Ni2PtRu(1 1 0) slab in No. 123, 7.4-Å-thick slab
functional: LDA
remark: doubtful: it includes the strain energy of another functional's geometry
γ_surf: 2.87 J m-2

Ca2Mg3Au2Ga in Cm, (010) surface, 8.7 Å film
functional: PBEsol
γ_surf: 0.95 J m-2

Al6As3P2Sb in No. 156, Te_As defect (site 3 of 3), sublattice concentration 1/12
functional: r2SCAN
a-axis lattice constant: 4.040 Å
cell length c: 19.83 Å
⟨d⟩ from the doped site to its 4 NNs: 2.688 Å
per-atom volume change ΔV/V0: 1.202 %

TaW7 in Pm-3, Zr substituting for Ta, 1 in 8
functional: r2SCAN
substitution energy: 1.24 eV

Al2CuSr in No. 166, Eu_Sr defect, sublattice concentration 1/8
functional: PBEsol
substitution energy: -0.19 eV

CoInNiSb(0 0 1) slab in No. 4, 15.3-Å-thick slab
functional: HSE12s+SOC
remark: doubtful: it includes the strain energy of another functional's geometry
γ_surf: 0.13 J m-2

Ag5Au7 in No. 12, In_Ag defect (next to 5 Ag and 7 Au), sublattice concentration 1/15
functional: PBEsol
remark: doubtful
electronic density of states near the Fermi level (within about 0.4 eV): 0.246 states/eV per atom

L12 trinickel silicide, Au_Si defect, Au doping level: 11.1%
functional: PBEsol
a-axis lattice constant: 3.484 Å
⟨d⟩ from the doped site to its 12 NNs: 2.546 Å
per-atom volume change ΔV/V0: 1.996 %

Ag3VSe4 in P-43m
functional: SevenNet-l3i5 (machine-learned potential)
isotropic shear modulus μ (Hill approximation): 4.34 GPa
Hill-averaged Young's modulus: 11.99 GPa
elastic modulus C11: 21.84 GPa
elastic modulus C12: 14.36 GPa
elastic modulus C44: 4.80 GPa
highest Γ-point phonon frequency of the simulation cell: 314.4 cm^-1

Sb3Y2Zr in No. 139, P_Sb defect (next to 2 Y and 4 Zr), sublattice concentration 1/15
functional: LDA
electronic density of states near the Fermi level (within about 0.4 eV): 0.289 states/eV per atom

tetragonal caesium superoxide(0 0 1) slab, 14.3-Å-thick slab
functional: rev-vdW-DF2
electronic density of states near the Fermi level (within about 0.2 eV): 2.359 states/eV per atom

FeNi4Zr in No. 216
functional: LDA
remark: doubtful: it includes the strain energy of another functional's geometry
formation energy per atom: -0.26 eV/atom